We ran r²SCAN+rVV10 on YPuCl6 (C2) and found that its distance to the next valence band of its spin is 0.04 eV and its distance to the valence top of the other spin is 2.32 eV.
When Li3Ce3USe8 (R-3m) is calculated with r²SCAN+rVV10, the distance to the next valence band of its spin is 0.00 eV and the distance to the valence top of the other spin is 1.37 eV.
When BaMn2P2 (I4/mmm) is calculated with r²SCAN, the distance to the next valence band of its spin is 0.03 eV.
We ran r²SCAN+U+rVV10 on CsTiCl3 (C2/m) and found that its distance to the next valence band of its spin is 0.01 eV.
We ran r²SCAN on Gd2UO6 (Immm) and found that its distance to the next valence band of its spin is 0.50 eV.
When LiFeI4 (P-42c) is calculated with r²SCAN+U+rVV10, the distance to the next valence band of its spin is 0.12 eV.
We ran r²SCAN on NaCu(SO4)F (C2/c) and found that its distance to the next valence band of its spin is 0.39 eV.
When Cu2PS5 (P1) is calculated with r²SCAN+rVV10, the distance to the next valence band of its spin is 0.13 eV.
We ran r²SCAN+U on Ag5Fe2F12 (C2/m) and found that its distance to the next valence band of its spin is 0.14 eV.
We ran r²SCAN+U on Sr3InCrO6 (R-3c) and found that its distance to the next valence band of its spin is 0.00 eV.
When Sr4Mn3O8Cl2 (I4/mmm) is calculated with r²SCAN+U, the distance to the next valence band of its spin is 0.69 eV.
When Cs4La3CeS8 (R-3m) is calculated with r²SCAN+rVV10, the distance to the next valence band of its spin is 1.99 eV and the distance to the valence top of the other spin is 2.00 eV.
We ran r²SCAN on YCu4Au3O12 (Im-3) and found that its distance to the next valence band of its spin is 0.00 eV.
We ran r²SCAN+U on W3O8 (P2/c) and found that its distance to the next valence band of its spin is 0.00 eV.
We ran r²SCAN+U+rVV10 on Fe2RuI8 (C2/m) and found that its distance to the next valence band of its spin is 0.20 eV.
We ran r²SCAN on Cs2Cu(CO3)2 (Fdd2) and found that its distance to the next valence band of its spin is 0.27 eV.
We ran r²SCAN+U on Mn2TiO6 (P-31m) and found that its distance to the next valence band of its spin is 0.00 eV.
When KNa2CeI6 (R3) is calculated with r²SCAN+U, the distance to the next valence band of its spin is 0.58 eV and the distance to the valence top of the other spin is 0.57 eV.
We ran r²SCAN on CuCrS2 (R3m) and found that its distance to the next valence band of its spin is 0.00 eV.
We ran r²SCAN+rVV10 on K3LiNp2Se6 (C2/m) and found that its distance to the next valence band of its spin is 0.04 eV.
When TlCeGeS4 (P-1) is calculated with r²SCAN+rVV10, the distance to the next valence band of its spin is 0.01 eV and the distance to the valence top of the other spin is 1.36 eV.
We ran r²SCAN on YTiIrO6 (C2/c) and found that its distance to the next valence band of its spin is 0.25 eV.
We ran r²SCAN+rVV10 on Na3BiPu2Te6 (C2/m) and found that its distance to the next valence band of its spin is 0.05 eV.
When CdMn3I8 (R-3m) is calculated with r²SCAN+U+rVV10, the distance to the next valence band of its spin is 0.00 eV.